## Ti2MoGe2Si4, thin film exposing the (001) face, around 13 Å in thickness, indices relative to the ordered structure's axes, outermost Si exchanged for Pt
HSE06 results
theoretical energy gap: 0.00 eV

## MgScPd4Sn2(11-20) surface (space group R-3m, No. 166), t_film = 11.4 Å
PBEsol results
E_vac − E_F: 4.19 eV

## Ba2Se3(010) surface (space group P-1, No. 2), t_film = 9.8 Å
r²SCAN+SOC results
conduction band minimum below the vacuum level: 1.83 eV

## ordered Hg0.2Zn0.8Te (space group I-4m2, No. 119), neutral V_{Zn} defect (site 1 of 2), supercell of 30 atoms
PBEsol+D3(BJ) results
remark: doubtful: the moment doesn't fit the electron count, so bands are partly filled on this k-mesh
net spin magnetic moment per cell: 0.562 Bohr magnetons
highest spin magnetic moment among all atomic sites: 0.041 Bohr magnetons

## Au2Zn2In (space group I4/mmm, No. 139), Ge_{In} defect, 1 of 5 replaced
PBEsol results
substitution energy E_sub: 0.53 eV

## AuSn3 (space group C2, No. 5), neutral V_{Au} defect (site 2 of 3), supercell of 32 atoms
PBEsol results
near-Fermi-level density of states (DOS, window half-width ≈ 0.4 eV): 0.446 states/eV per atom

## MgYNi2Ga2(10-10) surface (space group P-3m1, No. 164), t_film = 3.6 Å
r2SCAN results
near-Fermi-level density of states (DOS, window half-width ≈ 0.2 eV): 0.591 states/eV per atom

## HfTa2Nb2 (space group R-3m, No. 166)
PET-MAD-S 1.6 (machine-learned potential) results
G_H: 27.14 GPa
aggregate Young's modulus Y (VRH): 75.91 GPa
second-order elastic constant C11: 172.4 GPa
second-order elastic constant C12: 112.9 GPa
second-order elastic constant C13: 92.59 GPa
second-order elastic constant C33: 182.5 GPa

## Nb3Mo2CrN6 (space group C2/m, No. 12)
PBEsol results
remark: not the ground state; doubtful
near-Fermi-level density of states (DOS, window half-width ≈ 0.4 eV): 0.454 states/eV per atom

## CdGa2GeO6 (space group C2/c)
PBEsol results
E_f: -1.69 eV per atom

## yttrium disulfide (space group C2/m, No. 12)
HISS+SOC results
theoretical lowest direct bandgap: 3.623 eV
hole eff. mass (directional harmonic avg.): 0.992 mₑ

## ScZr3Sb2P2 (space group Cm, No. 8)
HSE06 results
theoretical energy gap: 0.00 eV

## Cd6MgZnS8 (space group Pm, No. 6)
PET-OMat-S (machine-learned potential) results
K_0: 55 GPa

## HfTaNb2C4 (space group R3m, No. 160)
r2SCAN results
atomic volume: 11.5 Å3/atom

## C54 titanium disilicide(110) surface (space group Fddd, No. 70), t_film = 4.1 Å
LDA results
remark: doubtful
E_vac − E_F: 4.05 eV
observed: TiSi2 (Fddd): work function 4.1 eV

## SrO4Cl2 (space group Ccce, No. 68)
rev-vdW-DF2 results
CBM effective mass: 0.72 mₑ